{"formula": "amorphous indium zinc oxide with an atomic In:Zn ratio of 1:2", "case": "O atom (bonded to 4 Zn; 2.98 Å from the defect) at an O vacancy (charge +2; the missing O was bonded to 4 Zn; nearest metals Zn at 2.0 Å, Zn at 2.4 Å, Zn at 2.8 Å, Zn at 2.8 Å and Zn at 3.1 Å)", "xc": "HSE06 on r2SCAN geometries", "remark": "such values missed their lab check; a learned potential made the glass; includes a lasting rearrangement of the glass", "nuclear quadrupole coupling constant C_Q of ¹⁷O [MHz]": 1.97}
{"formula": "amorphous In-Ga oxide (In:Ga = 2:1)", "case": "O atom (bonded to 4 In; 3.44 Å from the defect) at an O vacancy holding one H (charge +1; as H on metal; the missing O was bonded to 1 In and 2 Ga; nearest metals Ga at 1.9 Å, Ga at 2.5 Å, In at 2.6 Å, In at 2.9 Å and Ga at 3.6 Å)", "xc": "HSE06 on r2SCAN geometries", "remark": "such values missed their lab check; a learned potential made the glass", "nuclear quadrupole coupling constant C_Q of ¹⁷O [MHz]": 3.33}
{"formula": "non-crystalline In–Ga–Zn oxide with [In]:[Ga]:[Zn] = 2:3:1", "case": "O atom (bonded to 3 In and 1 Ga; 2.41 Å from the defect) at an O vacancy (charge +2; the missing O was bonded to 2 In, 1 Ga and 1 Zn; nearest metals In at 2.1 Å, Ga at 2.2 Å, In at 2.3 Å, Zn at 2.6 Å and In at 3.2 Å)", "xc": "HSE06 on r2SCAN geometries", "remark": "such values missed their lab check; a learned potential made the glass", "nuclear quadrupole coupling constant C_Q of ¹⁷O [MHz]": -2.76}
{"formula": "amorphous In-Zn oxide (In:Zn = 2:1)", "case": "O atom (of a hydroxyl; neighbours In at 2.08 Å (which has 5 O), In at 2.10 Å (5 O); H at 0.997 Å; 1.0 Å from the defect) at interstitial H (charge +1; as a hydroxyl; nearest metals Zn at 2.5 Å, In at 2.6 Å, In at 2.7 Å, In at 3.1 Å and Zn at 3.1 Å)", "xc": "LAK on r2SCAN geometries", "remark": "such values missed their lab check; a learned potential made the glass; includes a lasting rearrangement of the glass; the sign means little, as η is near 1", "nuclear quadrupole coupling constant C_Q of ¹⁷O [MHz]": 5.31, "EFG asymmetry parameter η": 1}
{"formula": "non-crystalline In–Ga–Zn oxide with [In]:[Ga]:[Zn] = 4:1:1", "case": "O atom (of a hydroxyl; neighbours Ga at 1.94 Å (which has 4 O), In at 2.20 Å (3 O), In at 2.32 Å (6 O); H at 1.019 Å; 1.02 Å from the defect) at interstitial H (charge -1; as a hydroxyl; nearest metals Ga at 2.5 Å, Ga at 2.5 Å, In at 2.6 Å, In at 2.7 Å and In at 2.8 Å)", "xc": "DFT-r2SCAN", "remark": "such values missed their lab check; a learned potential made the glass; the structure isn't a minimum in HSE06; metals trap two of the electrons, and in HSE06 such forms are almost never as stable as charge +1; the sign means little, as η is near 1", "nuclear quadrupole coupling constant C_Q of ¹⁷O [MHz]": -3.89, "EFG asymmetry parameter η": 0.96}
{"formula": "amorphous In-Ga oxide (In:Ga = 1:1)", "case": "O atom (bonded to 2 In and 2 Ga; 3.72 Å from the defect) at an O vacancy with one H 3.4 Å away (charge -1; as H on metal; the missing O was bonded to 3 In and 1 Ga; the metals nearest to the vacant site are In at 1.5 Å, In at 2.0 Å, Ga at 2.2 Å, In at 3.3 Å and Ga at 3.6 Å)", "xc": "LAK on r2SCAN geometries", "remark": "such values missed their lab check; a learned potential made the glass; metals trap two of the electrons, and in HSE06 such forms are almost never as stable as charge +1", "nuclear quadrupole coupling constant C_Q of ¹⁷O [MHz]": 2.38}
{"formula": "non-crystalline In–Ga–Zn oxide with [In]:[Ga]:[Zn] = 1:3:6", "case": "O atom (bonded to 2 Ga and 2 Zn at 1.89 to 2.18 Å), defect-free quenched configuration #6", "xc": "LAK on r2SCAN geometries", "remark": "such values missed their lab check; a learned potential made the glass", "nuclear quadrupole coupling constant C_Q of ¹⁷O [MHz]": -1.62}
{"formula": "amorphous In-Ga-Zn oxide (In:Ga:Zn = 1:1:2)", "case": "O atom (bonded to 2 Ga and 1 Zn at 1.89 to 1.93 Å), defect-free, quenched sample 8", "xc": "r2SCAN with semicore states", "remark": "such values missed their lab check; a learned potential made the glass", "nuclear quadrupole coupling constant C_Q of ¹⁷O [MHz]": 3.41}
{"formula": "non-crystalline In–Ga–Zn oxide with [In]:[Ga]:[Zn] = 3:1:2", "case": "O atom (bonded to 3 Ga; 2.86 Å from the defect) at interstitial H (charge -1; as a hydroxyl; nearest metals Ga at 2.3 Å, Zn at 2.6 Å, In at 2.7 Å, Ga at 2.8 Å and In at 2.8 Å)", "xc": "DFT-r2SCAN", "remark": "such values missed their lab check; a learned potential made the glass; it may ionize in a larger cell; metals trap two of the electrons, and in HSE06 such forms are almost never as stable as charge +1", "nuclear quadrupole coupling constant C_Q of ¹⁷O [MHz]": 6.50, "EFG asymmetry parameter η": 0.06}
{"formula": "amorphous In-Ga oxide (In:Ga = 1:5)", "case": "O atom (bonded to 1 In and 2 Ga; 3.69 Å from the defect) at an O vacancy holding one H (charge -1; as H on metal; the missing O was bonded to 1 In and 2 Ga; nearest metals Ga at 1.8 Å, In at 2.1 Å, Ga at 2.1 Å, Ga at 3.4 Å and Ga at 3.6 Å)", "xc": "LAK on r2SCAN geometries", "remark": "such values missed their lab check; a learned potential made the glass; metals trap two of the electrons, and in HSE06 such forms are almost never as stable as charge +1", "nuclear quadrupole coupling constant C_Q of ¹⁷O [MHz]": 4.37}
{"formula": "amorphous indium zinc oxide with an atomic In:Zn ratio of 5:1", "case": "O atom (bonded to 3 In; 3.18 Å from the defect) at interstitial H (charge +1; as a hydroxyl; nearest metals In at 2.5 Å, In at 2.6 Å, In at 2.7 Å, In at 2.8 Å and In at 3.2 Å)", "xc": "DFT-r2SCAN", "remark": "such values missed their lab check; a learned potential made the glass", "nuclear quadrupole coupling constant C_Q of ¹⁷O [MHz]": 5.04, "EFG asymmetry parameter η": 0.28}
{"formula": "amorphous In-Ga-Zn oxide (In:Ga:Zn = 1:4:1)", "case": "O atom (bonded to 1 In and 2 Ga at 1.82 to 2.14 Å), defect-free, quenched sample 6", "xc": "r2SCAN with semicore states", "remark": "such values missed their lab check; a learned potential made the glass", "nuclear quadrupole coupling constant C_Q of ¹⁷O [MHz]": 6.12}
{"formula": "amorphous indium gallium oxide with an atomic In:Ga ratio of 1:2", "case": "O atom (bonded to 3 Ga at 1.84 to 1.92 Å), defect-free quenched configuration #3", "xc": "r2SCAN with semicore states", "remark": "such values missed their lab check; a learned potential made the glass", "nuclear quadrupole coupling constant C_Q of ¹⁷O [MHz]": 7.05}
{"formula": "amorphous In2O3", "case": "O atom (bonded to 4 In at 2.09 to 2.42 Å), defect-free, quenched sample 7", "xc": "LAK on r2SCAN geometries", "remark": "such values missed their lab check; a learned potential made the glass", "nuclear quadrupole coupling constant C_Q of ¹⁷O [MHz]": -2.20}
{"formula": "amorphous In-Zn oxide (In:Zn = 1:5)", "case": "O atom (bonded to 1 In and 3 Zn; 3.83 Å from the defect) at an O vacancy (charge +2; the missing O was bonded to 2 In and 2 Zn; nearest metals Zn at 2.0 Å, In at 2.4 Å, Zn at 2.6 Å, In at 2.9 Å and Zn at 3.3 Å)", "xc": "DFT-r2SCAN", "remark": "such values missed their lab check; a learned potential made the glass", "nuclear quadrupole coupling constant C_Q of ¹⁷O [MHz]": -2.33, "EFG asymmetry parameter η": 0.76}
{"formula": "amorphous gallium zinc oxide with an atomic Ga:Zn ratio of 1:1", "case": "O atom (bonded to 3 Ga; 3.90 Å from the defect) at interstitial H (charge +1; as a hydroxyl; nearest metals Ga at 2.4 Å, Zn at 2.4 Å, Ga at 2.7 Å, Ga at 2.7 Å and Zn at 2.9 Å)", "xc": "LAK on r2SCAN geometries", "remark": "such values missed their lab check; a learned potential made the glass; includes a lasting rearrangement of the glass", "nuclear quadrupole coupling constant C_Q of ¹⁷O [MHz]": 5.19}
{"formula": "non-crystalline In–Ga–Zn oxide with [In]:[Ga]:[Zn] = 3:1:1", "case": "O atom (bonded to 3 In and 1 Zn; 2.51 Å from the defect) at an O vacancy with one H 2.2 Å away (charge -1; as H on metal; the missing O was bonded to 4 In; the metals nearest to the vacant site are In at 1.8 Å, In at 2.0 Å, In at 2.4 Å, In at 2.6 Å and In at 3.7 Å)", "xc": "HSE06 on r2SCAN geometries", "remark": "such values missed their lab check; a learned potential made the glass; it may ionize in a larger cell; metals trap two of the electrons, and in HSE06 such forms are almost never as stable as charge +1", "nuclear quadrupole coupling constant C_Q of ¹⁷O [MHz]": 2.51}
{"formula": "amorphous InGaZnO4 of low density (5.24 g/cm³)", "case": "O atom (bonded to 2 Ga; 2.61 Å from the defect) at an O vacancy holding one H (charge -1; as H on metal; the missing O was bonded to 1 In, 1 Ga and 1 Zn; nearest metals Ga at 1.5 Å, Zn at 1.7 Å, In at 2.3 Å, Zn at 3.0 Å and Zn at 3.3 Å)", "xc": "HSE06 on r2SCAN geometries", "remark": "such values missed their lab check; a learned potential made the glass; it may ionize in a larger cell; metals trap two of the electrons, and in HSE06 such forms are almost never as stable as charge +1", "nuclear quadrupole coupling constant C_Q of ¹⁷O [MHz]": 4.91}
{"formula": "non-crystalline In–Ga–Zn oxide with [In]:[Ga]:[Zn] = 3:2:1", "case": "O atom (bonded to 2 In and 2 Ga at 1.85 to 2.22 Å), defect-free quenched configuration #4", "xc": "r2SCAN with semicore states", "remark": "such values missed their lab check; a learned potential made the glass", "nuclear quadrupole coupling constant C_Q of ¹⁷O [MHz]": 2.52}
{"formula": "amorphous gallium zinc oxide with an atomic Ga:Zn ratio of 1:5", "case": "O atom (bonded to 4 Zn; 3.34 Å from the defect) at an O vacancy holding two H (charge 0; as two H on metals; the missing O was bonded to 4 Zn; nearest metals Zn at 1.6 Å, Zn at 2.1 Å, Zn at 2.1 Å, Zn at 2.7 Å and Zn at 3.5 Å)", "xc": "DFT-r2SCAN", "remark": "such values missed their lab check; a learned potential made the glass; includes a lasting rearrangement of the glass", "nuclear quadrupole coupling constant C_Q of ¹⁷O [MHz]": -1.81, "EFG asymmetry parameter η": 0.67}
{"formula": "non-crystalline In–Ga–Zn oxide with [In]:[Ga]:[Zn] = 1:3:2", "case": "O atom (bonded to 2 Ga and 1 Zn; 3.52 Å from the defect) at an O vacancy (charge 0; the missing O was bonded to 2 Ga and 2 Zn; nearest metals Zn at 1.5 Å, Ga at 1.5 Å, Zn at 2.3 Å, Ga at 2.3 Å and Ga at 3.5 Å)", "xc": "DFT-r2SCAN", "remark": "such values missed their lab check; a learned potential made the glass", "nuclear quadrupole coupling constant C_Q of ¹⁷O [MHz]": 4.38, "EFG asymmetry parameter η": 0.35}
{"formula": "amorphous Ga2O3 (a-Ga2O3)", "case": "O atom (bonded to 3 Ga; 3.95 Å from the defect) (the higher in coupling of 2 such) at interstitial H (charge +1; as a hydroxyl; nearest metals Ga at 2.4 Å, Ga at 2.5 Å, Ga at 2.7 Å, Ga at 3.0 Å and Ga at 3.5 Å)", "xc": "LAK on r2SCAN geometries", "remark": "such values missed their lab check; a learned potential made the glass; includes a lasting rearrangement of the glass", "nuclear quadrupole coupling constant C_Q of ¹⁷O [MHz]": 4.99}
{"formula": "amorphous gallium zinc oxide with an atomic Ga:Zn ratio of 1:2", "case": "O atom (bonded to 4 Zn at 1.94 to 2.04 Å), defect-free quenched configuration #5", "xc": "LAK on r2SCAN geometries", "remark": "such values missed their lab check; a learned potential made the glass", "nuclear quadrupole coupling constant C_Q of ¹⁷O [MHz]": 4.34}
{"formula": "amorphous indium zinc oxide with an atomic In:Zn ratio of 1:3", "case": "O atom (bonded to 2 In and 2 Zn at 1.91 to 2.22 Å), defect-free quenched configuration #7", "xc": "r2SCAN with semicore states", "remark": "such values missed their lab check; a learned potential made the glass", "nuclear quadrupole coupling constant C_Q of ¹⁷O [MHz]": 3.89}
{"formula": "non-crystalline In–Ga–Zn oxide with [In]:[Ga]:[Zn] = 1:1:4", "case": "O atom (bonded to 1 In, 1 Ga and 1 Zn; 2.64 Å from the defect) at an O vacancy holding two H (charge 0; as two H on metals; the missing O was bonded to 2 In and 2 Zn; nearest metals In at 2.0 Å, Zn at 2.1 Å, Zn at 2.2 Å, In at 2.9 Å and Ga at 3.1 Å)", "xc": "DFT-r2SCAN", "remark": "such values missed their lab check; a learned potential made the glass", "nuclear quadrupole coupling constant C_Q of ¹⁷O [MHz]": 4.92, "EFG asymmetry parameter η": 0.11}
{"formula": "amorphous indium zinc oxide with an atomic In:Zn ratio of 1:1", "case": "O atom (bonded to 3 In; to 4 In without the defect; 2.03 Å from the defect) at an O vacancy holding two H (charge 0; as two H on metals; the missing O was bonded to 3 In; nearest metals In at 1.9 Å, In at 2.3 Å, In at 2.4 Å, Zn at 3.2 Å and Zn at 3.3 Å)", "xc": "DFT-r2SCAN", "remark": "such values missed their lab check; a learned potential made the glass; includes a lasting rearrangement of the glass", "nuclear quadrupole coupling constant C_Q of ¹⁷O [MHz]": 6.07, "EFG asymmetry parameter η": 0.59}
{"formula": "non-crystalline In–Ga–Zn oxide with [In]:[Ga]:[Zn] = 5:1:3", "case": "O atom (bonded to 2 In and 1 Ga; 2.39 Å from the defect) at interstitial H (charge -1; as a hydroxyl; nearest metals In at 2.5 Å, In at 2.6 Å, In at 2.6 Å, Ga at 2.7 Å and Zn at 3.0 Å)", "xc": "LAK on r2SCAN geometries", "remark": "such values missed their lab check; a learned potential made the glass; it may ionize in a larger cell; metals trap two of the electrons, and in HSE06 such forms are almost never as stable as charge +1", "nuclear quadrupole coupling constant C_Q of ¹⁷O [MHz]": 5.16}
{"formula": "non-crystalline In–Ga–Zn oxide with [In]:[Ga]:[Zn] = 1:2:1", "case": "O atom (neighbours Ga at 1.78 Å (which has 4 O), Ga at 1.80 Å (4 O); 3.77 Å from the defect) at an O vacancy (charge 0; the missing O was bonded to 1 In and 2 Ga; nearest metals Ga at 1.4 Å, Ga at 1.5 Å, In at 3.3 Å, In at 3.4 Å and Ga at 3.5 Å)", "xc": "DFT-r2SCAN", "remark": "such values missed their lab check; a learned potential made the glass; includes a lasting rearrangement of the glass", "nuclear quadrupole coupling constant C_Q of ¹⁷O [MHz]": -7.43, "EFG asymmetry parameter η": 0.24}
{"formula": "non-crystalline In–Ga–Zn oxide with [In]:[Ga]:[Zn] = 2:1:3", "case": "O atom (bonded to 2 In and 1 Ga; 2.94 Å from the defect) at an O vacancy holding one H (charge -1; as H on metal; the missing O was bonded to 3 In and 1 Zn; nearest metals In at 2.0 Å, Zn at 2.4 Å, In at 2.4 Å, In at 2.5 Å and Zn at 2.9 Å)", "xc": "LAK on r2SCAN geometries", "remark": "such values missed their lab check; a learned potential made the glass; metals trap two of the electrons, and in HSE06 such forms are almost never as stable as charge +1; includes a lasting rearrangement of the glass", "nuclear quadrupole coupling constant C_Q of ¹⁷O [MHz]": 4.90}
{"formula": "amorphous In-Ga oxide (In:Ga = 3:1)", "case": "O atom (bonded to 4 In; 3.31 Å from the defect) at an O vacancy (charge +2; the missing O was bonded to 2 In and 1 Ga; nearest metals Ga at 2.3 Å, In at 2.5 Å, In at 2.5 Å, Ga at 2.6 Å and In at 2.9 Å)", "xc": "DFT-r2SCAN", "remark": "such values missed their lab check; a learned potential made the glass", "nuclear quadrupole coupling constant C_Q of ¹⁷O [MHz]": -1.74, "EFG asymmetry parameter η": 0.41}
{"formula": "amorphous gallium zinc oxide with an atomic Ga:Zn ratio of 5:1", "case": "O atom (bonded to 2 Ga and 1 Zn at 1.81 to 2.03 Å), defect-free quenched configuration #3", "xc": "LAK on r2SCAN geometries", "remark": "such values missed their lab check; a learned potential made the glass", "nuclear quadrupole coupling constant C_Q of ¹⁷O [MHz]": 4.18}